## ZrSiO4 (space group I41/amd), Pd on Zr's site
r2SCAN results
remark: the spin is unsure
number of singly occupied orbitals in the 0 charge state: 0.0
number of singly occupied orbitals in the -1 charge state: 1
number of singly occupied orbitals in the -2 charge state: 2
number of singly occupied orbitals in the -3 charge state: 1
local magnetic moment on the Pd atom in charge state -1, within its PAW sphere: 0.64 μ_B
local magnetic moment on the Pd atom in charge state -2, within its PAW sphere: 1.49 μ_B

## orthorhombic Sb2Se3 (space group Pnma), Rh on Sb's site, on the 4c site with 5 Se neighbours at a mean 2.84 Å
r2SCAN+rVV10 results
remark: the spin is unsure
number of singly occupied orbitals in the +2 charge state: 0.0
number of singly occupied orbitals in the 0 charge state: 0.0
number of singly occupied orbitals in the -4 charge state: 0.0

## MgAl2O4 spinel (space group Fd-3m), Ru on Mg's site
r2SCAN results
remark: the spin is unsure
number of singly occupied orbitals in the +4 charge state: 2
number of singly occupied orbitals in the +3 charge state: 1
number of singly occupied orbitals in the +2 charge state: 0.0
number of singly occupied orbitals in the +1 charge state: 5
number of singly occupied orbitals in the 0 charge state: 4
number of singly occupied orbitals in the -1 charge state: 3

## rhombohedral perovskite LaAlO$_3$, Y$_{Al}$
r2SCAN results
number of singly occupied orbitals in the +1 charge state: 1
number of singly occupied orbitals in the 0 charge state: 0.0